First-principles data

## gaseous SiCl3(NCO)⁻, doublet, anion of: trichloro(isocyanato)silane
ωB97X-D3(BJ) results
largest Cl–Si–N bond angle: 103 °